Simulation summary

Q: What does r2SCAN+rVV10 give for pyridine adsorbate on a bare Ta(110) slab (0.81 intact molecules per nm²)?
A: The shortest C_ads–Ta_surf bond distance is 2.27 Å, the shortest N_ads–Ta_surf bond distance is 2.04 Å, the largest C-N bond length change upon adsorption is 0.118 Å, the largest C-C bond length change, adsorbed minus free molecule is 0.113 Å and the largest C-H bond length change upon adsorption is 0.019 Å.

Q: What does rev-vdW-DF2 give for CH2N on the Si-terminated (10-12) surface of TaSi2 (remark: the surface itself rearranges)?
A: The smallest bond length between C of the adsorbate and Ta of the surface is 2.35 Å, the smallest bond length between N of the adsorbate and Si of the surface is 1.81 Å, the smallest bond length between N of the adsorbate and Ta of the surface is 2.18 Å, the d_C–H of the adsorbed species is 1.10 Å and the d_C–N of the adsorbed species is 1.40 Å.

Task: estimate the rev-vdW-DF2 result for CHCCHCHC adsorbed on the nitrogen-terminated (10-11) face of epsilon-phase TaN.
Answer: smallest bond length between C of the adsorbate and Ta of the surface 2.13 Å, longest C-C bond length in the adsorbate 1.46 Å and longest C–H bond in the adsorbed species 1.11 Å